Simulation summary

1. HfTi2Te6 (P-31m, trigonal), -2% isotropic strain within the (0001) plane: HSE06+D3(BJ) average volume per atom 25.0 Å^3/atom